First-principles data

CsTaF$_3$ in Pm-3m, #221 was studied in SevenNet-l3i5 (machine-learned potential), where its Poisson's ratio (Hill average) equals 0.367.